crystal; space group; functional; density ρ [g/cm^3]; average distance from each atom to its closest neighbor [angstrom]; lattice parameter a [angstrom]; c [angstrom]; average nearest-neighbor distance at the 12-coordinate Pt site [angstrom]
WPt7; I4/mmm, tetragonal; DFT-r2SCAN; 20.93; 2.747; 3.956; 15.71; 2.797